Relaxed structures from a DFT study of interstitial Ar at the 90° Shockley partial in Si (Fd-3m)

They can include metastable forms and reference structures, such as a clean host or a free molecule. Learned potentials proposed many of the starting structures, and made any amorphous part.

The defect in the dipole's cell (ArSi576), relaxed in r2SCAN:
577
Lattice="18.8433 -18.9121 -0.0004 21.0148 18.9121 -0.0003 0 0 15.3992" pbc="T T T"
Si 16.455 -12.99 0.039
Si 23.084 -12.985 0.044
Si 18.671 -12.201 0.036
Si 25.255 -12.149 0.04
Si 11.929 -9.856 0.031
Si 18.64 -9.841 0
Si 14.168 -9.052 0
Si 9.705 -5.793 0.048
Si 31.927 -3.033 0.025
Si 30.737 3.365 0.047
Si 30.718 5.785 0.042
Si 26.233 6.647 0.009
Si 32.949 6.656 0.042
Si 26.26 9.039 0.025
Si 28.495 9.849 0.038
Si 21.785 9.855 0.004
Si 21.759 12.214 0.028
Si 17.36 12.989 0.012
Si 23.972 13.007 0.045
Si 17.28 15.34 0.039
Si 21.009 -16.147 0.088
Si 16.553 -15.349 0.071
Si 7.476 -6.662 0.052
Si 9.695 -3.376 0.069
Si 5.075 -2.745 0.1
Si 37.974 -0.393 0.128
Si 35.721 0.397 0.143
Si 35.355 2.753 0.074
Si 8.641 2.902 0.13
Si 4.341 3.574 0.096
Si 23.879 15.365 0.077
Si 19.447 16.161 0.061
Si 31.611 -0.738 0.217
Si 4.745 -0.389 0.245
Si 2.492 0.409 0.162
Si 29.335 -1.174 0.485
Si 9.085 0.624 0.532
Si 11.349 0.631 1.431
Si 15.726 -0.399 1.701
Si 30.747 -6.776 1.847
Si 13.145 -3.478 1.829
Si 19.915 -3.538 1.85
Si 26.455 -3.541 1.828
Si 28.703 -2.931 1.828
Si 15.443 -2.745 1.829
Si 22.486 -0.388 1.829
Si 17.983 0.393 1.773
Si 24.795 0.404 1.84
Si 18.274 2.741 1.831
Si 11.768 2.912 1.788
Si 13.981 3.597 1.81
Si 14.048 5.936 1.843
Si 15.295 -9.84 1.929
Si 21.953 -9.834 1.924
Si 28.518 -9.788 1.872
Si 17.528 -9.054 1.92
Si 24.15 -9.021 1.917
Si 17.564 -6.691 1.883
Si 24.173 -6.674 1.885
Si 32.957 -6.056 1.925
Si 13.083 -5.859 1.882
Si 19.799 -5.898 1.881
Si 26.38 -5.89 1.866
Si 22.159 -2.731 1.854
Si 24.976 2.752 1.888
Si 20.509 3.551 1.854
Si 27.351 5.817 1.938
Si 20.625 5.91 1.881
Si 16.256 6.696 1.869
Si 22.857 6.704 1.9
Si 9.682 6.806 1.865
Si 16.287 9.036 1.896
Si 22.897 9.067 1.924
Si 11.902 9.815 1.855
Si 18.481 9.849 1.912
Si 25.127 9.858 1.935
Si 18.453 12.201 1.939
Si 17.7 -16.139 2.001
Si 19.896 -15.344 2.006
Si 13.088 -13.02 1.974
Si 19.79 -12.988 1.966
Si 15.317 -12.212 1.96
Si 21.987 -12.19 1.963
Si 10.813 -9.033 1.959
Si 10.826 -6.627 1.961
Si 6.321 -5.885 1.979
Si 32.96 -3.749 1.97
Si 6.25 -3.512 2.014
Si 35.049 -2.781 1.976
Si 8.469 -2.648 2.028
Si 39.046 0.415 2.049
Si 31.95 2.652 2.015
Si 5.436 2.773 2.032
Si 27.283 3.412 1.958
Si 34.176 3.518 1.999
Si 7.563 3.667 2.042
Si 7.505 6 1.971
Si 29.599 6.614 1.967
Si 29.609 9.023 1.962
Si 25.108 12.226 1.962
Si 20.648 13.003 1.956
Si 20.551 15.358 1.987
Si 22.745 16.157 2.006
Si 1.431 -0.394 2.078
Si 34.677 -0.431 2.079
Si 32.404 0.285 2.174
Si 5.806 0.425 2.199
Ar 29.28 0.695 2.266
Si 8.084 -0.31 2.388
Si 12.364 -0.305 3.424
Si 14.654 0.405 3.6
Si 12.023 -2.647 3.744
Si 19.062 -0.402 3.695
Si 21.313 0.41 3.71
Si 14.987 2.748 3.726
Si 10.767 3.761 3.738
Si 18.64 -9.84 3.85
Si 25.231 -9.811 3.846
Si 14.169 -9.05 3.85
Si 20.856 -9.045 3.844
Si 27.425 -9.027 3.8
Si 14.197 -6.67 3.811
Si 20.888 -6.687 3.812
Si 27.436 -6.701 3.792
Si 29.66 -6.036 3.768
Si 16.451 -5.904 3.801
Si 23.104 -5.879 3.81
Si 29.742 -3.727 3.772
Si 16.549 -3.542 3.759
Si 23.219 -3.526 3.785
Si 18.809 -2.753 3.763
Si 25.447 -2.728 3.787
Si 21.592 2.76 3.777
Si 17.209 3.535 3.757
Si 23.851 3.556 3.802
Si 17.321 5.89 3.79
Si 23.962 5.919 3.823
Si 10.776 6.066 3.777
Si 12.994 6.742 3.771
Si 19.534 6.698 3.808
Si 26.212 6.7 3.831
Si 13.003 9.062 3.784
Si 19.573 9.056 3.835
Si 15.209 9.812 3.83
Si 21.009 -16.147 3.94
Si 16.559 -15.348 3.92
Si 16.458 -12.989 3.89
Si 23.085 -12.984 3.894
Si 18.673 -12.199 3.886
Si 25.257 -12.147 3.89
Si 11.93 -9.851 3.883
Si 7.477 -6.655 3.899
Si 9.707 -5.788 3.896
Si 9.697 -3.372 3.917
Si 31.911 -2.968 3.887
Si 25.742 -0.388 3.867
Si 35.364 2.754 3.926
Si 4.341 3.574 3.947
Si 30.718 5.797 3.905
Si 32.95 6.662 3.9
Si 26.249 9.074 3.853
Si 21.786 9.854 3.851
Si 28.494 9.859 3.884
Si 15.191 12.138 3.868
Si 21.76 12.214 3.879
Si 17.358 12.99 3.868
Si 23.973 13.004 3.892
Si 17.277 15.342 3.911
Si 23.88 15.363 3.927
Si 19.446 16.16 3.919
Si 5.075 -2.745 3.95
Si 37.984 -0.392 3.968
Si 2.489 0.408 4.019
Si 35.74 0.402 3.989
Si 8.642 2.901 3.979
Si 30.713 3.383 3.955
Si 4.744 -0.389 4.099
Si 28.32 2.753 4.056
Si 31.561 -0.692 4.155
Si 9.087 0.622 4.379
Si 27.756 0.525 4.841
Si 11.352 0.63 5.278
Si 29.589 -0.672 5.505
Si 15.73 -0.397 5.549
Si 17.989 0.391 5.618
Si 11.769 2.911 5.637
Si 28.522 -9.79 5.718
Si 30.751 -6.79 5.702
Si 17.554 -6.695 5.732
Si 24.183 -6.672 5.736
Si 13.085 -5.854 5.731
Si 19.785 -5.903 5.729
Si 26.392 -5.883 5.721
Si 13.148 -3.474 5.678
Si 19.889 -3.546 5.695
Si 26.488 -3.534 5.706
Si 28.725 -2.854 5.67
Si 15.446 -2.743 5.678
Si 22.118 -2.735 5.696
Si 22.289 -0.379 5.672
Si 24.499 0.428 5.677
Si 18.272 2.739 5.679
Si 24.918 2.78 5.747
Si 13.983 3.596 5.658
Si 20.504 3.551 5.702
Si 14.049 5.934 5.693
Si 20.624 5.909 5.73
Si 16.259 6.692 5.721
Si 22.854 6.709 5.749
Si 9.684 6.805 5.713
Si 11.909 9.807 5.709
Si 13.095 -13.025 5.824
Si 19.789 -12.989 5.816
Si 15.319 -12.212 5.81
Si 21.986 -12.19 5.813
Si 15.293 -9.842 5.778
Si 21.953 -9.834 5.773
Si 17.524 -9.057 5.769
Si 10.816 -9.02 5.809
Si 24.151 -9.02 5.767
Si 10.829 -6.617 5.811
Si 32.939 -6.005 5.792
Si 6.323 -5.884 5.83
Si 32.903 -3.681 5.85
Si 35.025 -2.765 5.838
Si 34.183 3.514 5.847
Si 27.169 3.68 5.845
Si 7.507 5.998 5.82
Si 27.295 6.005 5.803
Si 29.59 6.649 5.819
Si 16.289 9.032 5.752
Si 29.611 9.047 5.814
Si 22.897 9.071 5.774
Si 18.482 9.848 5.763
Si 25.127 9.859 5.789
Si 18.453 12.202 5.793
Si 25.109 12.227 5.814
Si 20.648 13.004 5.807
Si 20.553 15.36 5.842
Si 17.697 -16.141 5.853
Si 19.894 -15.346 5.856
Si 6.252 -3.512 5.863
Si 8.471 -2.647 5.877
Si 1.418 -0.396 5.934
Si 34.738 -0.406 5.947
Si 39.025 0.41 5.911
Si 31.967 2.639 5.856
Si 5.438 2.772 5.882
Si 7.565 3.666 5.891
Si 22.746 16.156 5.859
Si 32.49 0.305 6.044
Si 5.811 0.425 6.048
Si 8.088 -0.309 6.238
Si 27.656 0.516 7.244
Si 12.366 -0.304 7.274
Si 14.657 0.404 7.45
Si 27.419 -9.051 7.647
Si 27.426 -6.733 7.637
Si 29.651 -6.088 7.626
Si 29.668 -3.798 7.587
Si 16.543 -3.544 7.612
Si 23.186 -3.531 7.622
Si 18.802 -2.756 7.619
Si 25.395 -2.72 7.611
Si 12.025 -2.647 7.595
Si 19.023 -0.401 7.572
Si 25.504 -0.36 7.615
Si 21.25 0.419 7.602
Si 14.987 2.747 7.577
Si 21.566 2.767 7.64
Si 17.21 3.53 7.608
Si 10.769 3.761 7.588
Si 17.323 5.883 7.64
Si 10.777 6.066 7.626
Si 12.998 6.738 7.624
Si 13.006 9.057 7.638
Si 16.457 -12.991 7.74
Si 23.082 -12.99 7.744
Si 18.671 -12.202 7.736
Si 25.253 -12.156 7.739
Si 11.926 -9.856 7.73
Si 18.637 -9.843 7.699
Si 25.224 -9.823 7.694
Si 14.165 -9.054 7.699
Si 20.851 -9.048 7.693
Si 14.193 -6.672 7.662
Si 20.878 -6.692 7.658
Si 16.446 -5.907 7.653
Si 23.09 -5.885 7.651
Si 9.708 -5.785 7.748
Si 31.765 -2.859 7.725
Si 28.313 2.759 7.687
Si 30.698 3.361 7.749
Si 23.818 3.573 7.663
Si 30.706 5.784 7.74
Si 23.949 5.935 7.683
Si 19.534 6.696 7.658
Si 32.94 6.654 7.741
Si 26.186 6.754 7.729
Si 19.575 9.054 7.685
Si 26.237 9.112 7.735
Si 15.207 9.82 7.679
Si 21.787 9.854 7.702
Si 28.493 9.867 7.741
Si 15.185 12.151 7.711
Si 21.762 12.213 7.728
Si 17.356 12.995 7.72
Si 23.975 13.004 7.745
Si 21.008 -16.15 7.789
Si 16.559 -15.349 7.773
Si 7.478 -6.649 7.753
Si 9.698 -3.37 7.768
Si 5.079 -2.745 7.8
Si 31.173 -0.57 7.834
Si 35.366 2.752 7.778
Si 8.644 2.9 7.829
Si 4.339 3.57 7.796
Si 17.27 15.347 7.756
Si 23.884 15.363 7.777
Si 19.442 16.161 7.772
Si 4.746 -0.39 7.946
Si 37.976 -0.393 7.851
Si 2.491 0.406 7.867
Si 35.729 0.4 7.884
Si 9.09 0.622 8.23
Si 28.926 -0.533 8.921
Si 11.356 0.629 9.13
Si 28.625 -2.839 9.423
Si 15.715 -0.398 9.411
Si 26.428 -3.576 9.521
Si 13.144 -3.477 9.53
Si 19.888 -3.547 9.55
Si 15.442 -2.746 9.532
Si 22.119 -2.737 9.549
Si 22.295 -0.38 9.533
Si 17.965 0.392 9.491
Si 24.507 0.438 9.543
Si 18.262 2.739 9.538
Si 11.77 2.911 9.489
Si 13.985 3.592 9.512
Si 14.051 5.93 9.546
Si 15.289 -9.846 9.627
Si 21.946 -9.842 9.622
Si 28.522 -9.795 9.568
Si 17.521 -9.06 9.619
Si 24.141 -9.033 9.613
Si 30.752 -6.802 9.552
Si 17.553 -6.697 9.583
Si 24.161 -6.689 9.577
Si 32.921 -5.967 9.617
Si 13.082 -5.858 9.582
Si 19.784 -5.905 9.579
Si 26.364 -5.915 9.552
Si 32.865 -3.625 9.64
Si 24.921 2.773 9.581
Si 27.218 3.543 9.613
Si 20.492 3.555 9.565
Si 20.618 5.913 9.588
Si 27.311 5.909 9.628
Si 16.261 6.686 9.568
Si 22.847 6.715 9.609
Si 9.684 6.801 9.563
Si 16.292 9.025 9.592
Si 22.894 9.076 9.631
Si 11.91 9.798 9.565
Si 18.484 9.845 9.612
Si 18.457 12.199 9.637
Si 17.701 -16.141 9.702
Si 19.896 -15.346 9.707
Si 13.083 -13.032 9.667
Si 19.788 -12.991 9.666
Si 15.311 -12.218 9.658
Si 21.984 -12.195 9.663
Si 10.812 -9.029 9.658
Si 10.826 -6.624 9.661
Si 6.323 -5.881 9.684
Si 6.254 -3.51 9.715
Si 35.003 -2.757 9.673
Si 8.472 -2.646 9.728
Si 31.936 2.63 9.681
Si 5.437 2.771 9.732
Si 34.162 3.505 9.684
Si 7.564 3.665 9.741
Si 7.506 5.996 9.67
Si 29.588 6.625 9.661
Si 29.608 9.031 9.662
Si 25.119 9.878 9.661
Si 25.106 12.24 9.676
Si 20.652 13 9.657
Si 20.558 15.356 9.687
Si 22.751 16.153 9.708
Si 1.435 -0.398 9.787
Si 34.58 -0.417 9.775
Si 32.245 0.256 9.79
Si 39.051 0.414 9.761
Si 5.809 0.424 9.898
Si 8.088 -0.309 10.087
Si 27.921 0.329 10.959
Si 12.364 -0.306 11.131
Si 14.654 0.402 11.314
Si 29.639 -6.03 11.441
Si 29.66 -3.718 11.366
Si 25.42 -2.734 11.444
Si 12.024 -2.649 11.447
Si 19.03 -0.403 11.43
Si 25.674 -0.382 11.368
Si 14.985 2.745 11.433
Si 10.768 3.76 11.439
Si 18.636 -9.843 11.549
Si 25.226 -9.818 11.541
Si 14.165 -9.055 11.549
Si 20.851 -9.049 11.542
Si 27.423 -9.042 11.494
Si 14.194 -6.674 11.512
Si 20.88 -6.691 11.508
Si 27.425 -6.722 11.474
Si 16.447 -5.908 11.504
Si 23.093 -5.885 11.499
Si 16.543 -3.545 11.465
Si 23.199 -3.531 11.473
Si 18.802 -2.756 11.473
Si 21.264 0.416 11.461
Si 28.364 2.64 11.468
Si 21.577 2.764 11.488
Si 17.207 3.53 11.466
Si 23.834 3.567 11.506
Si 17.321 5.884 11.494
Si 23.954 5.926 11.531
Si 10.776 6.065 11.477
Si 12.997 6.734 11.476
Si 19.533 6.696 11.516
Si 13.007 9.052 11.488
Si 19.574 9.053 11.538
Si 15.207 9.817 11.509
Si 15.187 12.147 11.52
Si 21.01 -16.148 11.64
Si 16.552 -15.351 11.617
Si 16.454 -12.992 11.586
Si 23.084 -12.987 11.594
Si 18.669 -12.203 11.584
Si 25.255 -12.152 11.588
Si 11.925 -9.859 11.579
Si 7.478 -6.657 11.603
Si 9.707 -5.79 11.598
Si 9.698 -3.373 11.619
Si 31.799 -2.893 11.591
Si 35.356 2.752 11.613
Si 30.714 3.354 11.585
Si 4.341 3.572 11.647
Si 30.709 5.777 11.589
Si 26.208 6.699 11.557
Si 32.941 6.652 11.589
Si 26.249 9.074 11.576
Si 21.786 9.853 11.559
Si 28.494 9.856 11.588
Si 21.762 12.212 11.582
Si 17.356 12.994 11.559
Si 23.974 13.007 11.605
Si 17.272 15.346 11.582
Si 23.883 15.364 11.633
Si 19.442 16.16 11.608
Si 5.078 -2.745 11.652
Si 37.958 -0.394 11.665
Si 2.498 0.408 11.72
Si 35.7 0.396 11.664
Si 8.642 2.901 11.679
Si 4.75 -0.389 11.8
Si 31.325 -0.606 11.855
Si 9.085 0.623 12.08
Si 29.046 -0.591 12.739
Si 11.348 0.63 12.98
Si 28.672 -2.86 13.286
Si 15.729 -0.4 13.268
Si 24.631 0.416 13.325
Si 11.766 2.911 13.34
Si 28.519 -9.79 13.417
Si 30.743 -6.775 13.373
Si 17.558 -6.694 13.433
Si 24.167 -6.683 13.426
Si 13.083 -5.859 13.433
Si 19.791 -5.902 13.43
Si 26.375 -5.912 13.398
Si 26.454 -3.572 13.372
Si 13.146 -3.478 13.381
Si 19.898 -3.543 13.399
Si 15.445 -2.746 13.385
Si 22.134 -2.735 13.396
Si 22.38 -0.383 13.358
Si 17.988 0.39 13.354
Si 18.273 2.738 13.391
Si 24.949 2.757 13.415
Si 20.507 3.548 13.419
Si 27.256 3.471 13.416
Si 13.98 3.594 13.363
Si 14.049 5.931 13.397
Si 20.625 5.907 13.44
Si 16.256 6.694 13.415
Si 9.684 6.805 13.413
Si 16.288 9.035 13.435
Si 11.902 9.816 13.404
Si 17.692 -16.141 13.549
Si 13.091 -13.022 13.517
Si 19.786 -12.991 13.515
Si 15.317 -12.212 13.507
Si 21.984 -12.194 13.512
Si 15.293 -9.842 13.477
Si 21.949 -9.839 13.472
Si 17.525 -9.057 13.469
Si 10.813 -9.033 13.507
Si 24.145 -9.029 13.463
Si 10.826 -6.627 13.511
Si 32.947 -6.034 13.452
Si 6.323 -5.887 13.533
Si 32.927 -3.719 13.456
Si 35.032 -2.777 13.513
Si 31.962 2.649 13.536
Si 34.183 3.518 13.535
Si 27.331 5.857 13.462
Si 7.506 6 13.52
Si 29.593 6.617 13.508
Si 22.858 6.703 13.462
Si 29.608 9.024 13.511
Si 22.898 9.065 13.482
Si 18.481 9.849 13.46
Si 25.131 9.847 13.506
Si 18.453 12.202 13.483
Si 25.111 12.219 13.525
Si 20.648 13.005 13.504
Si 20.553 15.36 13.532
Si 19.89 -15.347 13.556
Si 6.252 -3.514 13.565
Si 8.47 -2.649 13.578
Si 1.418 -0.393 13.628
Si 34.69 -0.422 13.612
Si 39.023 0.411 13.595
Si 5.439 2.773 13.582
Si 7.565 3.668 13.591
Si 22.745 16.16 13.555
Si 32.429 0.305 13.673
Si 5.814 0.426 13.749
Si 8.088 -0.31 13.939
Si 28.02 0.328 14.726
Si 12.357 -0.306 14.976
Si 29.723 -3.752 15.247
Si 25.758 -0.389 15.201
Si 14.646 0.403 15.156
Si 27.423 -9.04 15.348
Si 27.413 -6.717 15.334
Si 29.639 -6.074 15.297
Si 16.553 -3.542 15.315
Si 23.211 -3.525 15.322
Si 18.817 -2.753 15.323
Si 25.438 -2.729 15.289
Si 12.021 -2.65 15.296
Si 19.092 -0.403 15.28
Si 21.36 0.402 15.313
Si 28.395 2.642 15.333
Si 14.985 2.746 15.28
Si 21.606 2.755 15.338
Si 17.206 3.537 15.311
Si 10.766 3.763 15.289
Si 17.319 5.892 15.34
Si 10.774 6.069 15.327
Si 12.993 6.744 15.322
Si 13.001 9.065 15.332
Si 25.226 -9.814 15.393
Si 20.855 -9.045 15.393
Si 14.198 -6.671 15.362
Si 20.888 -6.687 15.358
Si 16.453 -5.904 15.354
Si 23.104 -5.881 15.351
Si 23.868 3.541 15.357
Si 23.97 5.904 15.381
Si 19.532 6.7 15.36
Si 19.572 9.057 15.385
Si 15.21 9.808 15.364
Si 15.196 12.133 15.385
